At the HSE06+BSE level, MgGa2HfO6 (#146) shows a refractive index n at 589 nm with electron-hole interaction of 2.043.
At the HSE06+BSE level, Mg2HfO4 (#227) (P = 16 GPa) shows a refractive index n at 589 nm with electron-hole interaction of 1.933.
According to HSE06+BSE, BaZrO3 (#140) has a refractive index n at 589 nm with electron-hole interaction of 2.238.
At the HSE06+BSE level, SrAl2S4 (#97) shows a refractive index n at 589 nm with electron-hole interaction of 2.347.
According to HSE06+BSE, alpha-quartz GeO2 (#152) (-0.8% strain applied along the [1-100] axis) has a refractive index n at 589 nm with electron-hole interaction of 1.846. Experiment gives unstrained GeO2 (crystalline, 4-coordinated Ge, P3121) a refractive index of 1.708 (at 589 nm, mean over crystal directions if anisotropic).
According to HSE06+BSE, HfZrGe2O8 (#119) (-0.8% equibiaxial strain in (100)) has a refractive index n at 589 nm with electron-hole interaction of 2.072.
At the HSE06+BSE level, ilmenite-type ZnSiO3 (R-3) (at 2.5 GPa) shows a refractive index n at 589 nm with electron-hole interaction of 1.909. In the lab, ZnSiO3 (amorphous) at ambient pressure shows a refractive index of 1.65 (at 589 nm).
At the HSE06+BSE level, K2Mg2Si2O7 (#162) (P = 1.5 GPa) shows a refractive index n at 589 nm with electron-hole interaction of 1.751.
According to HSE06+BSE, ilmenite-type CaSnO3 has a refractive index n at 589 nm with electron-hole interaction of 2.010.
At the HSE06+BSE level, AlSiCN (#156) (+1.5% equibiaxial strain in (11-20)) shows a refractive index n at 589 nm with electron-hole interaction of 2.549.
According to HSE06+BSE, MgZn2O3 (#119) (+2% (001) biaxial strain, out-of-plane dimension fixed) has a refractive index n at 589 nm with electron-hole interaction of 2.125.
At the G0W0+BSE level, Sr2Sc2O5 (#12) (P = 10 GPa) shows a refractive index n at 589 nm with electron-hole interaction of 2.071.